Simulation summary

orthorhombic Ti<sub>3</sub>Pt<sub>3</sub>Ge<sub>2</sub>Si in C222; r²SCAN (remark: doubtful: it includes the strain energy of another functional's geometry); formation energy: -1.01 eV per atom
hexagonal NaMg<sub>14</sub>V in P-6m2; WC (remark: doubtful: it includes the strain energy of another functional's geometry); formation energy: 0.11 eV per atom
monoclinic HfPtP<sub>2</sub>Cl<sub>2</sub> in P2/m; PBE; formation energy: -0.45 eV per atom
triclinic ordered Hf<sub>0.25</sub>Zr<sub>0.75</sub>Se<sub>2</sub> in P1; MACE-MPA-0 (machine-learned potential); formation energy: -1.20 eV per atom
monoclinic Si<sub>3</sub>C<sub>5</sub> in Cm; rev-vdW-DF2; formation energy: 0.63 eV per atom
rhombohedral CuInI<sub>4</sub> in R-3m; MACE-MPA-0 (machine-learned potential); formation energy: -0.25 eV per atom
CaTiO2S in P4/mmm; PBE; formation energy: -2.47 eV per atom
rhombohedral MgZnHf<sub>2</sub>O<sub>6</sub> in R3; SevenNet-l3i5 (machine-learned potential); formation energy: -2.89 eV per atom